Simulation summary

HISS predicts that P_In point defect near the interface of a coherent In<sub>0.5</sub>Ga<sub>0.5</sub>As epilayer on InP(001) (1.0 Å into the InP from interface 1, at a site bonded to 2 As + 2 P) (remark: one site in one model; shallow levels aren't counted) has a stable defect charge at E<sub>F</sub> − E<sub>V</sub> = 0, with E<sub>V</sub> that of In<sub>0.5</sub>Ga<sub>0.5</sub>As of 2 e and a lowest-energy charge state with the Fermi level at the In<sub>0.5</sub>Ga<sub>0.5</sub>As CBM of 0.00 e. HSE06 gives a Ga vacancy with added 2 H near the interface of Al2O3 on As-terminated In0.5Ga0.5As(001) (5.4 Å into the In0.5Ga0.5As from interface 1, the upper As-terminated (001) face of In0.5Ga0.5As against Al2O3) (remark: one site in one model; shallow levels aren't counted) a stable defect charge at E<sub>F</sub> − E<sub>V</sub> = 0, with E<sub>V</sub> that of In<sub>0.5</sub>Ga<sub>0.5</sub>As of 1 e and a lowest-energy charge state with the Fermi level at the In<sub>0.5</sub>Ga<sub>0.5</sub>As CBM of -1 e.